[r²SCAN] Pt2NiTe4 in C2/m: ratio of absorption cross-section to particle volume for a small sphere suspended in water at wavelengths of 400 to 700 nm = 21 μm²/μm³, ratio of absorption cross-section to particle volume for a small sphere suspended in water at wavelengths of 700 to 1350 nm = 4.0 μm²/μm³